We ran PBE+D3(BJ) on TaW3S7Se (space group P3m1) (-1.5% biaxial strain in the (0001) plane) and found that its a-axis length is 3.158 Å, its unit cell dimension c is 24.42 Å, its ρ is 8.158 g/cm^3, its ⟨dNN⟩ is 2.423 Å, its shortest W nearest-neighbour distance is 2.399 Å and its longest W bond length in the first coordination shell is 2.523 Å.